Computed values

KTlZrTe₃ (No. 11); r2SCAN+rVV10; electron density of states mass 1.9 m_e; effective density of conduction states at 300 K 6.5e+19 per cm³; distance to the next conduction band 0.09 eV; hole mass 0.62 m_e; hole density of states mass 1.5 m_e; effective density of valence states at 300 K 4.6e+19 per cm³
SrCuSbS3 (Pbam); r²SCAN; electron density of states mass 1.0 m_e; effective density of conduction states at 300 K 2.5e+19 per cm³; distance to the next conduction band 0.05 eV; hole mass 1.9 m_e; hole density of states mass 2.1 m_e; effective density of valence states at 300 K 7.8e+19 per cm³
KNaSn₂F₆ (No. 146); r²SCAN; electron density of states mass 1.7 m_e; effective density of conduction states at 300 K 5.4e+19 per cm³; distance to the next conduction band 0.38 eV; hole mass 5.8 m_e; hole density of states mass 11 m_e; effective density of valence states at 300 K 8.7e+20 per cm³
K₂CaHfSe₄ (No. 10); r2SCAN+rVV10; electron density of states mass 1.2 m_e; effective density of conduction states at 300 K 3.4e+19 per cm³; distance to the next conduction band 1.31 eV; hole mass 0.55 m_e; hole density of states mass 0.78 m_e; effective density of valence states at 300 K 1.7e+19 per cm³
LiScMo2O8 (P-3m1); r²SCAN; electron density of states mass 6.6 m_e; effective density of conduction states at 300 K 4.2e+20 per cm³; distance to the next conduction band 0.00 eV; hole mass 3.3 m_e; hole density of states mass 12 m_e; effective density of valence states at 300 K 1.1e+21 per cm³
SrVSiO₅ (No. 15); r2SCAN+U; electron density of states mass 7.1 m_e; effective density of conduction states at 300 K 4.7e+20 per cm³; distance to the next conduction band of its spin 0.00 eV; hole mass 5.1 m_e; hole density of states mass 6.0 m_e; effective density of valence states at 300 K 3.7e+20 per cm³
CuIn₃Sb₂Te₂ (No. 115); r2SCAN+rVV10; electron density of states mass 0.023 m_e; effective density of conduction states at 300 K 9e+16 per cm³; distance to the next conduction band 1.33 eV; hole mass 0.58 m_e; hole density of states mass 1.4 m_e; effective density of valence states at 300 K 4e+19 per cm³
Tl₃Cd₂VF₉ (No. 164); r2SCAN+U; electron density of states mass 0.81 m_e; effective density of conduction states at 300 K 1.8e+19 per cm³; distance to the next conduction band of its spin 0.91 eV; distance to the conduction bottom of the other spin 0.05 eV; hole density of states mass 35 m_e; effective density of valence states at 300 K 5.2e+21 per cm³
CeTh₃O₈ (No. 221); r²SCAN; electron density of states mass 20 m_e; effective density of conduction states at 300 K 2.2e+21 per cm³; distance to the next conduction band 0.00 eV; hole mass 1.4 m_e; hole density of states mass 5.6 m_e; effective density of valence states at 300 K 3.3e+20 per cm³
CmTiO₃Cl (No. 12); r²SCAN; electron density of states mass 11 m_e; effective density of conduction states at 300 K 9.1e+20 per cm³; distance to the next conduction band of its spin 0.12 eV; hole mass 9.8 m_e; hole density of states mass 9.1 m_e; effective density of valence states at 300 K 6.9e+20 per cm³
RbMnVCl₆ (No. 5); r2SCAN+U+rVV10; electron density of states mass 5.5 m_e; effective density of conduction states at 300 K 3.2e+20 per cm³; distance to the next conduction band of its spin 1.48 eV; distance to the conduction bottom of the other spin 1.24 eV; hole mass 11 m_e; hole density of states mass 9.8 m_e
Ba2CaH6 (P-3m1); r²SCAN; electron density of states mass 2.0 m_e; effective density of conduction states at 300 K 6.9e+19 per cm³; distance to the next conduction band 0.53 eV; hole mass 0.48 m_e; hole density of states mass 0.81 m_e; effective density of valence states at 300 K 1.8e+19 per cm³